DFT results

Formula, System, Method, Remark, Thermodynamic charge-state transition energy (+2/+1) measured from the valence band top of amorphous La2O3 [eV]
oxygen vacancy near the a-La2O3/a-HfO2 interface, "0.4 Å into the amorphous HfO2 from interface 2, at a site bonded to 3 Hf + 1 La", HISS, one site in one model; a metastable level in HSE06; not converged with the cell's size; a lower structure may be missing; the same calculation in HSE06 missed its lab check, 4.32